Calculated properties

Q: What does HSE06 give for a (010) slab of Cs2KRh(CN)6 (space group #14) (N-terminated, with CN and C beneath, from the bulk band edges)?
A: The EA is 1.55 eV.

Q: What does r2SCAN give for a (131) slab of NdNiGe3 (space group #65) (NiGe3-terminated, with 2 Nd beneath)?
A: The surface energy γ is 1.07 J/m2.